SOGGA gives Mg₆FePd₅In₂ [C2/m, no. 12] (intermediate pair) (remark: doubtful: it includes the strain energy of another functional's geometry) an interaction energy of the pair (negative for attraction) of 0.022 eV.
PBEsol predicts that the Cs₄RuO₄ (100) surface [I4/m, no. 87] (slab thickness = 4.3 Å) (remark: not the ground state) has an electron affinity of 1.32 eV.
HSE06 predicts that Va(Pb)[0] in PbCd₂Te₃ [Pmn2₁, no. 31] (24-atom cell, μi = μi(pure element)) (remark: doubtful: it includes the strain energy of another functional's geometry) has a formation energy of 2.24 eV.
PBEsol gives W2AlInO8 [P-3m1] a hole mass (harmonic mean over directions) of 2.041 m_e.
r2SCAN predicts that the (010) surface of AuCuSn3 [P-1] (13.8 Å film) (remark: doubtful: it includes the strain energy of another functional's geometry) has a surface energy of 0.33 J/m².
r2SCAN+SOC gives P(In)[0] (site 4 of 4) in In₈P₅As₂Sb [Amm2, no. 38] (32-atom cell, μi = μi(pure element)) (remark: doubtful: it includes the strain energy of another functional's geometry) a formation energy of 2.55 eV.
HSE06 gives Pd(Ru) in RuIrCo [I4mm, no. 107] (1 out of 9) a largest spin moment on one atom of 2.272 μB.
AM05 predicts that Si(In) (site 3 of 4) in In₇P₆As [Imm2, no. 44] (1 out of 14) (remark: doubtful: it includes the strain energy of another functional's geometry) has a substitution energy of 0.93 eV.
LDA predicts that In(Cd) (site 5 of 6) in Cd₂SSe [Pmm2, no. 25] (1 out of 16) (remark: doubtful: it includes the strain energy of another functional's geometry) has a substitution energy of 0.54 eV.
PET-OMat-S (machine-learned potential) gives Ti4Ag3Au5 [Imm2] an elastic Debye temperature of 211.5 K.
r2SCAN gives Zn(Cu) in auricupride (AuCu₃) (1 out of 24) a density of states within about 0.4 eV of the Fermi level of 0.290 states/eV per atom.
r2SCAN+SOC predicts that Zr(Sn) in Ba₂SnBiO₆ [Fm3̄m, no. 225] (1 out of 4) has a substitution energy of -5.18 eV.